First-principles data

Compound; Symmetry; Case; expt.; Theory; Remark; Result
LaRu2Si2N; I4/mmm; -; -; PET-OMat-S (machine-learned potential); -; bulk modulus 166 GPa
Ca2SiO4; C2/c; (001) surface, 11.9 Å film; -; DFT (r2SCAN); -; calculated smallest direct gap 4.670 eV
Ag9Zn2Ga; P4/mmm; In-for-Zn substitution (In_Zn), 1 in 4; -; DFT (PBEsol); -; density of states within about 0.4 eV of the Fermi level 0.298 states/eV per atom
HfZr4C5; C2/m; Ta substituting for Zr (site 1 of 2), 1 in 12; -; r2SCAN+SOC; doubtful: it includes the strain energy of another functional's geometry; substitution energy 0.29 eV
hexagonal PuGa3; -; Al-for-Ga substitution (Al_Ga), 1 in 18; -; DFT (r2SCAN); not the ground state; "density of states within about 0.4 eV of the Fermi level 0.741 states/eV per atom; spin polarisation near the Fermi level 52.27 %; net spin moment of the cell 30.62 μB; largest spin moment on one atom 5.013 μB"
CaTiGeO5; C2/c; S-for-O substitution (S_O) (next to 1 Ge), 1 in 20; -; DFT (r2SCAN); -; "lattice constant a 6.725 Å; lattice constant b 9.019 Å; lattice constant c 7.274 Å; mean distance from the doped site to its nearest neighbour 2.102 Å; change in volume per atom 3.810 %"
LaRuSi2; P21/m; (010) surface, 8.2 Å film; -; DFT (r2SCAN); -; surface energy 1.47 J/m2
InGa3Al2N6; C222; neutral Ga self-interstitial (Ga_i), 24-atom cell; -; hybrid DFT (HSE06); -; "calculated widest gap near the Fermi level 1.113 eV; calculated gap between filled and empty levels 0.000 eV"
Mg2Ge2Se3Te3; Cm; -; -; DFT (PBEsol); doubtful: it relaxed to a cell whose proportions differ from the given one's by over 8%; density of states within about 0.4 eV of the Fermi level 0.228 states/eV per atom
Ir3Ni; Pmmm; -; -; DFT (PBEsol); -; volume 13.2 Å³/atom
WRu2Zn; Fm-3m; (110) slab, 6.4 Å film; -; hybrid DFT (HSE06); -; calculated band gap 0.00 eV
Ca2MoN3; P-1; -; -; DFT (PBEsol); -; lowest optical phonon at the zone centre (negative if imaginary) 111.6 cm⁻¹
Pd5Au2Zn2; C2/m; (001) surface, 11.3 Å film; -; WC; doubtful: it includes the strain energy of another functional's geometry; surface energy 1.57 J/m2
B8 aluminium arsenide; -; -; -; DFT (r2SCAN); -; density of states within about 0.4 eV of the Fermi level 0.178 states/eV per atom
Ir2In3; P-3m1; (0001) slab, 16.5 Å film; -; DFT (PBEsol); -; surface energy 1.12 J/m2
Sc3FeRu2Si3; Amm2; -; -; PET-OMat-S (machine-learned potential); -; formation energy -0.79 eV/atom
tungsten tetraboride (WB4); P6_3/mmc; neutral interstitial H (H_i), 40-atom cell, W-rich; -; TPSS; doubtful: it includes the strain energy of another functional's geometry; formation energy 0.84 eV
full-Heusler Co2MnGa; -; -; ordered moment = 3 μB (L21, for Mn); DFT (r2SCAN); -; "density of states within about 0.4 eV of the Fermi level 0.793 states/eV per atom; spin polarisation near the Fermi level 8.60 %; largest spin moment on one atom 3.007 μB"
CsAuTe; Pmma; (001) slab, 21.8 Å film; -; HSE03+SOC; -; calculated smallest direct gap 1.601 eV
CaS2C2O6F6; R-3; sheet, 1 layer; -; HSE06+D3; doubtful: two programs disagree under rVV10; calculated band gap 8.52 eV
V2AlN; R-3m; (11-20) surface, 8.6 Å film; -; hybrid DFT (HSE06); -; calculated band gap 0.00 eV
CaMgAg2Au3; C2; -; -; PET-OMAD-S (machine-learned potential); -; bulk modulus 89 GPa
ScHfP2; R-3m; -; -; optB88-vdW; -; calculated band gap 0.00 eV
niobium(IV) telluride (NbTe2); Cm; -; -; PBEsol+DMFT; -; "largest lasting moment of a d shell in the paramagnet 0.296 μB; largest instantaneous moment of a d shell 1.761 μB; mass enhancement of the quasiparticles 1.191"
K2PbSSe; P-1; neutral S-on-Se antisite, 30-atom cell, from the pure elements; -; hybrid DFT (HSE06); -; formation energy 0.12 eV
In2S3; Pbam; sheet, 1 layer; bulk In2S3 (β, tetragonal, spinel type, I41/amd): smallest direct gap = 2.03 eV; HSE06+D3(BJ); -; "calculated smallest direct gap 2.968 eV; hole mass (harmonic mean over directions) 0.630 m_e"
Au3Ag6In2; C2/m; (100) slab, 8.7 Å film; -; HSE12s; doubtful: it includes the strain energy of another functional's geometry; surface energy 0.88 J/m2
SrCaIrAuIn4; P1; -; -; HISS; -; calculated band gap 0.00 eV
CaRh3Ga2; P6/mmm; neutral Rh monovacancy (V_Rh), 36-atom cell, from the pure elements; -; MACE-MPA-0 (machine-learned potential); -; formation energy 1.23 eV
YIr4Ge6; I-42m; (100) slab, 9.9 Å film; -; HISS; -; work function 4.69 eV
Ta4GeSi; P4/mcc; -; -; BEEF-vdW; doubtful: it includes the strain energy of another functional's geometry; formation energy -0.41 eV/atom
Na2Nb2Se3S; P3m1; -; -; DFT (r2SCAN); -; electron effective mass 0.59 m_e